| compound | system | method | work function Φ [eV] |
|---|---|---|---|
| TiSi2-type titanium digermanide | (0 1 0) surface plane, d_slab = 10.7 Å | LDA | 4.7 |